First-principles data

MVS predicts that Mo2WTaS8 (P3m1) (under biaxial strain of +1.5% in the (0001) plane, other dimensions fixed) has a computed bandgap of 0.00 eV.

DFT-r2SCAN gives Li3Cl2At (Imm2) (-2.4% biaxial strain in the (001) plane) a computed bandgap of 3.70 eV.